Compound & Symmetry & System & Functional & Smallest-magnitude principal value of the ¹³C hyperfine tensor [MHz] & A(¹³C) principal value (second largest in magnitude) [MHz] & ¹³C hyperfine principal value A$_{zz}$ (largest in magnitude) [MHz] & Part of the ¹³C hyperfine constant a$_{iso}$ due to core-electron spin polarization [MHz] \\
\hline
4H-SiC & P6$_{3}$mc & C vacancy neighboring a Mg-for-Si substitution (V$_{\mathrm{C}}$–Mg$_{\mathrm{Si}}$), 4H polytype, charge -1, spin 1/2, on the hexagonal site of C and the quasi-cubic site of Si, about Cs symmetry, nucleus: C with 4 Si at 1.88 to 1.91 Å, 1.88 Å from the atom with the most spin & HSE06 & 14.0 & 14.1 & 28.5 & -4.18 \\